Calculated properties

## orthorhombic tantalum(V) nitride (No. 63), Au at the Ta position, 8f Wyckoff site, 6 N neighbours at a mean 2.09 Å, elemental reservoirs
HSE06 results
remark: a hybrid suits this metal reservoir poorly; not checked against measurements
ΔH_f (E_F = E_VBM + E_g/2): 9.88 eV
stable charge state q at midgap E_F: 0.00 e
ΔE_f(q = 0) with the Fermi energy at the VBM: 9.88 eV
ΔE_f(q = -2) with the Fermi energy at the VBM: 12.39 eV
ΔE_f(q = -4) with the Fermi energy at the VBM: 15.46 eV

## a-Si2N2O with 1.7 NH2/nm², 3.4 OH/nm² and 3.4 NH/nm², Hf atom (bonded to 4 I, and to O of the surface) of intact adsorbed HfI4, at a coverage of 0.85/nm²
r²SCAN on r²SCAN+rVV10 geometries results
remark: one small patch, and a learned potential made the glass; the surface is metastable, as it has a lower form; a bond of the surface opens
Q_Bader of Hf (ground state): 2.14 e
Bader atomic charge q(Hf) in the core-hole final state, hole charge counted: 1.93 e
core-hole-induced increase in the adsorbate's Bader electron count (overestimates CT): 0.19

## m-hafnium oxide, Ba at the Hf position paired with W at the Hf position, charge -1, spin 1/2, about C1 symmetry, nucleus: Hf with 7 O at 2.06 to 2.19 Å, 3.24 Å from the atom with the most spin
HSE06 results
∫(ρ↑ − ρ↓) dV over the atom's Voronoi cell: 0.004 electrons
local s-channel spin population (PAW-sphere projection): 0.001 electrons
net p-electron spin within the atom's projector augmented-wave sphere: 0.001 electrons
atomic d spin population ρ_d (PAW sphere): 0.002 electrons

## the aqueous cleavage of the Zn-S bond of Zn(OH)(H2O)2-SH (a cluster model of ZnS) by HBr, 3 further explicit waters, etchant at 1 mol/L, its parts already together, an alternative to the lowest path found, a path on which the metal first binds the new group
ωB97M-V/SMD//B3LYP-D4 results
remark: this method missed its lab check; the metal has fewer neighbors than in many solids, so may react far more easily than its film; the metal may hold too few waters; ωB97M-V's barriers on metals are below measured ones
ΔG‡(25 °C, largest rise from reactants or any earlier minimum): 60.6 kJ mol⁻¹

## the gas-phase dissociation Cr(CO)5(PH3)⁺ → Cr(CO)4(PH3)⁺ + CO
ωB97M-V//ωB97X-D3(BJ) results
remark: not checked against measurements; far from the other functionals; the double hybrid and the other functionals disagree; a ground state's spin is unsure
E_diss at 0 K: 1.15 eV

## adsorbed AlH(CH3)Cl on θ-CuAl2(101) with mixed Al/Cu termination
RPBE//rev-vdW-DF2 results
remark: the same calculation in rev-vdW-DF2 missed its lab check on binding energies
Gibbs free energy change on adsorption (harmonic) at 200 °C and 10 Pa: 0.55 eV
Gibbs free energy change on adsorption (harmonic) at 300 °C and 10 Pa: 0.82 eV
Gibbs free energy change on adsorption (harmonic) at 400 °C and 10 Pa: 1.08 eV

## MoCp2Cl2 adsorbed on Mo(110) precovered with 6.8 Cl per nm², 1.75 nm² surface supercell
rev-vdW-DF2 results
remark: this method missed its lab check on clean surfaces; an adsorbed state may be short-lived; it may split as it lands; it binds differently on the clean surface
adsorption energy relative to that on the clean surface (positive = destabilized): 1.81 eV

## an O vacancy with 2 N in place of 2 O beside it near the interface of amorphous Al2O3 on amorphous SiO2, 1.2 Å into the amorphous Al2O3 from interface 1
HSE06 results
remark: one site in one model; the glass itself may hold the carrier; includes a wider rearrangement of the stack; this method missed its lab check
E_t − E_v (+2/+1), a-Al2O3: 0.23 eV

## bare rutile TiO2(110), ordered monolayer of the carboxylic acid C9H18O2 (R-COOH → RCOO* + H*, R = octyl, H* on a surface anion), 5.23 molecules per square nanometre, with 2 in the computational cell
BEEF-vdW on rev-vdW-DF2 geometries results
remark: this kind of calculation missed its lab check; sensitive to the slab's thickness; such changes were mostly too negative; not every molecule is bonded to the surface; protons moved, so the layer isn't quite the equation's product
change in work function after coating, taken as the vacuum-level step with band bending neglected: -1.92 eV

## 4H-silicon carbide, Sc at the Si position paired with a C-site vacancy, 4H polytype, charge -2, spin 1/2, on the hexagonal site of C and the quasi-cubic site of Si, about Cs symmetry, nucleus: Sc with 4 C at 2.18 to 2.95 Å, part of the defect and with the most spin
PBEsol on HSE06 geometries results
∫(ρ↑ − ρ↓) dV over the atom's Voronoi cell: 0.199 electrons

## a regular As-As bond with added H near the interface of Al2O3 on As-terminated GaAs(001), 1.0 Å into the GaAs from interface 1, the upper As-terminated (001) face of GaAs against Al2O3
r2SCAN results
remark: one site in one model; a metastable level in HSE06; includes a wider rearrangement of the stack; the same calculation in HSE06 missed its lab check
defect transition level (+1/0) above E_V of GaAs: 0.00 eV

## diffusion of the interstitial B in bulk tetragonal WSi2
PBEsol results
remark: the same calculation in r2SCAN missed its lab check
migration barrier E_m: 1.54 eV

## amorphous multicomponent oxide with In, Ga and Zn cations in a mole ratio of 1:2:1, Ga atom (with a share of the trapped electrons; neighbours O at 1.91, 1.91 and 1.95 Å; nearest metal Ga at 2.48 Å; 1.52 Å from the defect) at an O vacancy (charge 0; the missing O was bonded to 1 In and 2 Ga; nearest metals Ga at 1.5 Å, Ga at 1.8 Å, In at 2.9 Å, In at 2.9 Å and Zn at 3.2 Å)
r2SCAN results
remark: not checked against measurements; a learned potential made the glass; with the core hole its sign may differ
initial-state contribution to the Ga 1s binding energy shift from the average over Ga atoms in the defect-free film: 0.00 eV
initial-state Ga 1s core-level binding energy shift relative to the same atom in the defect-free structure: 0.09 eV

## cubic rhodium aluminide (No. 221), solute La atoms, element-rich limits at μ_i = μ_i(pure element) or where a vacancy formation energy reaches zero, other compounds neglected
PBEsol on r²SCAN geometries results
remark: the same calculation in r2SCAN missed its lab check; may not be converged with the cell's size; this route is in doubt
Rh-rich equilibrium activation enthalpy of diffusion via V_Rh, with its most stable site as the zero of energy: 9.40 eV
equilibrium E_a for Rh-vacancy-assisted diffusion from the ground-state site, Al-rich: 3.60 eV

## AuAl2 (Fm-3m), Cd migration by the vacancy mechanism, on Al's site, paired with a vacancy of Al, rich limits set by the pure elements or spontaneous vacancies, ignoring other compounds
RPBE on r²SCAN geometries results
remark: the same calculation in r2SCAN missed its lab check; diffusion in real samples may be far faster
Au-rich activation energy for diffusion via equilibrium vacancies: 1.67 eV
Al-rich activation energy for diffusion via equilibrium vacancies: 2.30 eV

## amorphous InGaZnO4 (cooled at 270 K/ps), O atom (bonded to 3 In and 1 Ga; 3.49 Å from the defect) at an O vacancy with one H 3.0 Å away (charge -1; as H on metal; the missing O was bonded to 1 In, 1 Ga and 1 Zn; the metals nearest to the vacant site are Zn at 1.6 Å, In at 2.0 Å, Ga at 2.5 Å, Zn at 3.1 Å and Zn at 3.5 Å)
r2SCAN results
remark: not checked against measurements; a learned potential made the glass; it may ionize in a larger cell; metals trap two of the electrons, and in HSE06 such forms are almost never as stable as charge +1; includes a lasting rearrangement of the glass; without the cell's charged background, about 0.2 eV higher per unit of positive charge; with the core hole its sign may differ
initial-state contribution to the O 1s binding energy shift from the average over O atoms in the defect-free film: 0.04 eV
initial-state O 1s core-level binding energy shift relative to the same atom in the defect-free structure: 0.13 eV